DFT results

[harmonic transition-state theory on RPBE//rev-vdW-DF2] SiBr2I2(a) → SiBr2I(a) + I(a) on the Si-terminated (112) face of the tetragonal polymorph of MoSi2: log10 of the reverse rate constant in s⁻¹ at 300 °C, per site at unit coverages = 4.5, log10 of the reaction probability per incident gas molecule at 300 °C = -1.5
[harmonic transition-state theory on optB88-vdW//rev-vdW-DF2] adsorbed Ti(CH3)Cl3 + adsorbed H → adsorbed Ti(CH3)Cl2 + adsorbed HCl on Si-terminated C54-TiSi2(111) (remark: the same calculation in rev-vdW-DF2 missed its lab check on barriers; a pose that displaces a surface atom is lower): log10 of the reverse rate constant in s⁻¹ at 300 °C, per site at unit coverages = 10.7
[harmonic transition-state theory on optB88-vdW//rev-vdW-DF2] the reaction Mo(PF2)2(PF3)3* → Mo(PF2)2(PF3)2* + PF3* on Mo(110) (remark: the same calculation in rev-vdW-DF2 missed its lab check on barriers; the barrier may be too low, as DFT didn't follow the whole path): log10 of the reverse rate constant in s⁻¹ at 300 °C, per site at unit coverages = 4.6
[harmonic transition-state theory on optB88-vdW//rev-vdW-DF2] formation of 2 H* from H2* on Ru(10-15) carrying 2.4 EtCp groups/nm², 1.69 nm² cell (remark: the same calculation in rev-vdW-DF2 missed its lab check on clean surfaces' barriers): log10 of the reverse rate constant in s⁻¹ at 300 °C, per site at unit coverages = 7.1, log10 γ (reaction probability per gas-phase collision with the surface, no blocking by the layer, 300 °C) = -0.4
[harmonic transition-state theory on optB88-vdW//rev-vdW-DF2] the reaction SiH3Cl* → SiH3* + Cl* on Ni/Si-terminated NiSi(010) (axes b < a < c) (remark: the same calculation in rev-vdW-DF2 missed its lab check on barriers; a pose with a barely broken bond is lower): log10 of the reverse rate constant in s⁻¹ at 300 °C, per site at unit coverages = 5.0
[harmonic transition-state theory on r2SCAN+rVV10//rev-vdW-DF2] SiI3CH3* → SiI2CH3* + I* on the Si-terminated TaSi2(10-12) surface (remark: the same calculation in rev-vdW-DF2 missed its lab check on barriers; the surface itself rearranges): log10 of the reverse rate constant in s⁻¹ at 300 °C, per site at unit coverages = -3.6
[harmonic transition-state theory on RPBE//rev-vdW-DF2] the reaction H2O* + O* → 2 OH* on Si-terminated NbSi2(10-12): log10 of the reverse rate constant in s⁻¹ at 300 °C, per site at unit coverages = 6.5
[harmonic transition-state theory on RPBE//rev-vdW-DF2] the reaction BH* → B* + H* on Rh(211) (remark: no saddle was found on the path): log10 of the reverse rate constant in s⁻¹ at 300 °C, per site at unit coverages = 10.8
[harmonic transition-state theory on r2SCAN+rVV10//rev-vdW-DF2] the reaction Al(CH3)3F* → Al(CH3)3* + F* on Al/Ir-terminated IrAl(110) (remark: the same calculation in rev-vdW-DF2 missed its lab check on barriers; a bond is so stretched that an adsorbate may be little more than its pieces): log10 of the reverse rate constant in s⁻¹ at 300 °C, per site at unit coverages = 4.4
[harmonic transition-state theory on rev-vdW-DF2] dissociation of adsorbed CHCCHC into CHCCC* and H* on Al-terminated θ-CuAl2(001) (remark: this method missed its lab check on barriers): log10 of the reverse rate constant in s⁻¹ at 300 °C, per site at unit coverages = 4.9
[harmonic transition-state theory on RPBE//rev-vdW-DF2] reaction SiCl* → Cl* + Si* on Sc/Si-terminated ScSi(010) (axes c < a < b) (remark: the program warned about an electronic state): log10 of the reverse rate constant in s⁻¹ at 300 °C, per site at unit coverages = 1.2
[harmonic transition-state theory on RPBE//rev-vdW-DF2] CH3CH(CH3)CH(CH3)CH3* → CH3CH(CH3)C(CH3)CH3* + H* on the Al-terminated RuAl(100) surface: log10 of the reverse rate constant in s⁻¹ at 300 °C, per site at unit coverages = -0.1, log10 of the reaction probability per incident gas molecule at 300 °C = -23.7
[harmonic transition-state theory on r2SCAN+rVV10//rev-vdW-DF2] reaction BC* → B* + C* on Si-terminated tetragonal WSi2(112) (remark: the same calculation in rev-vdW-DF2 missed its lab check on barriers; an adsorbed atom has sunk below the surface; the surface itself rearranges): log10 of the reverse rate constant in s⁻¹ at 300 °C, per site at unit coverages = 4.2
[harmonic transition-state theory on RPBE//rev-vdW-DF2] surface dissociation step Ni(CH2CHCH2)2* + * → Ni(CH2CHCH2)(CH2CHCH)* + H* on Al/Ni-terminated NiAl(110): log10 of the reverse rate constant in s⁻¹ at 300 °C, per site at unit coverages = 2.5, log10 of the reaction probability per incident gas molecule at 300 °C = -15.4
[harmonic transition-state theory on r2SCAN+rVV10//rev-vdW-DF2] reaction Mo(N(CH3)2)2(NH3)* → Mo(N(CH3)2)2* + NH3* on Mo/N-terminated β-Mo2N(001) (remark: the same calculation in rev-vdW-DF2 missed its lab check on barriers; the program warned about an electronic state): log10 of the reverse rate constant in s⁻¹ at 300 °C, per site at unit coverages = 3.3
[harmonic transition-state theory on optB88-vdW//rev-vdW-DF2] surface dissociation step Rh(C2H5)F5* + * → Rh(C2H4)F5* + H* on Al/Rh-terminated RhAl(110) (remark: the same calculation in rev-vdW-DF2 missed its lab check on barriers; only an estimate, as no saddle converged; a reactant or product has no intact minimum): log10 of the reverse rate constant in s⁻¹ at 300 °C, per site at unit coverages = 3.6